compound  case  theory  remark  Hf 4f7/2 chemical shift referenced to the substrate's own Hf 4f7/2 line [eV]  initial-state term of ΔEB(Hf 4f7/2) relative to the substrate line [eV]  final-state contribution to the Hf 4f7/2 core-level shift relative to the substrate peak [eV]
hydroxylated monoclinic HfO2(-111), with 2.3 terminal OH and 2.3 bridging OH per nm²  surface Hf atom (bonded to 6 O, and to Cl of the adsorbate; 1.8 Å below the adsorbate-free surface's top heavy atom; one of 3 alike) beside reacted HfCl4 (split into Cl3Hf (on Hf and O) and Cl (on Hf)), coverage 0.76 per nm²  r2SCAN ΔSCF on r2SCAN+rVV10 geometries  its lab check passed, but had no case like this; other products may be lower; less sure for a transition metal in a compound  0.10  0.08  0.02